Compound	Space group	Case	Functional	Remark	Result
Au2O3	Fdd2	holes	r2SCAN + SOC	The undoped crystal's own electrons and holes change the coefficient by 10 μV/K or more up to 10¹⁸ per cm³ at 900 K, and the second set's often at heavier doping and lower temperature too. Those values hang on the gap, and on giving electrons and holes the same relaxation time. r2SCAN usually makes a gap too narrow. HSE06 gives these bands a gap of 2.47 eV	Seebeck coefficient at 300 K and a carrier concentration of 1e+18 cm⁻³ 689 uV/K; Seebeck coefficient at 300 K and a carrier concentration of 1e+19 cm⁻³ 491 uV/K; Seebeck coefficient at 300 K and a carrier concentration of 1e+20 cm⁻³ 295 uV/K; Seebeck coefficient at 300 K and a carrier concentration of 1e+21 cm⁻³ 121 uV/K
K3GaO3	C2/m	at 300 K	r²SCAN	-	κL along a 1.8 W m-1 K-1; LTC along the b-axis 1.1 W m-1 K-1; lattice thermal conductivity κl in the c direction 1.3 W m-1 K-1